Computed values

B4N2PAs (No. 160), uniaxially strained by +2.4% along [11-20] | SevenNet-l3i5 (machine-learned potential) | strain energy per atom 2.244 meV/atom | σ_uniaxial (tensile > 0) 3.282 GPa
GeSi2 (No. 156), uniaxially strained by -1.2% along [0001] | WC | strain energy per atom 1.595 meV/atom | σ_uniaxial (tensile > 0) -2.018 GPa